Ru(acac)2* + O* → Ru(CH3C(O)CHC(CH2)O)(acac)* + OH* on Ru(10-15) (acac: acetylacetonate) was studied in optB88-vdW//rev-vdW-DF2 (remark: the same calculation in rev-vdW-DF2 missed its lab check; the barrier may be too low, as DFT didn't follow the whole path), where its transition-state energy relative to the separately adsorbed reactants equals 1.55 eV.
Within rev-vdW-DF2, the MoO2Br2* + B* → MoO2Br* + BBr* step on the (321) surface of Mo (remark: this method missed its lab check; the saddle has no imaginary mode on a rigid slab; close to its periodic image, so may depend on the cell's size; the barrier may be too low, as DFT didn't follow the whole path) is found to have a transition-state energy relative to the separately adsorbed reactants of 1.43 eV.
the Rh(CH2CHCH2)(CO)2* + H* → Rh(CO)2* + CH3CHCH2* step on the (211) surface of Rh was studied in RPBE//rev-vdW-DF2 (remark: the saddle is only one stage's, and another may be higher; DFT didn't follow the whole path), where its transition-state energy relative to the separately adsorbed reactants equals 0.90 eV.
the CCH2CHC* + O* → CCHCHC* + OH* step on the (111) surface of Ir was studied in r2SCAN+rVV10//rev-vdW-DF2 (remark: the same calculation in rev-vdW-DF2 missed its lab check), where its transition-state energy relative to the separately adsorbed reactants equals 1.64 eV.